DFT results

DD-PBE0 on HSE06 geometries run on α-quartz GeO₂, complex formed by a hydrogen interstitial and an oxygen vacancy defect, defect charge 0, electron spin 1/2, point symmetry ~C1 (remark: this charge is never the stable one) finished: net spin on all the Ge atoms = 0.62 electrons, net spin on all the H atoms = 0.00 electrons, net spin on all the O atoms = 0.38 electrons
PBEsol on HSE06 geometries run on zinc-blende Si₀.₅Ge₀.₅ (space group No. 216), silicon–germanium divacancy, chemically ordered alloy, defect charge -1, total spin 1/2, approximate point group C1 (remark: the ground state is unsure; sensitive to the k-mesh) finished: net spin on all the Ge atoms = 0.55 electrons, net spin on all the Si atoms = 0.45 electrons